Simulation summary

a shorted capacitor of wurtzite Al0.86B0.14N (0001) between WSi2(110) electrodes, 8 cation planes thick, ordered alloy with zigzag chains of the rarer cation, tetragonal WSi2 strained to fit the film, single domain, planes counted from the interface that the polarization points away from | r2SCAN+rVV10 (remark: not checked against measurements; an interface reacted) | N(E_F) in cation plane 1: 0.0088 per eV per cation | N(E_F) in cation plane 2: 0.00098 per eV per cation | N(E_F) in cation plane 3: 9.1e-05 per eV per cation | N(E_F) in cation plane 4: 1.2e-05 per eV per cation | N(E_F) in cation plane 5: 3.1e-05 per eV per cation | N(E_F) in cation plane 6: 0.00038 per eV per cation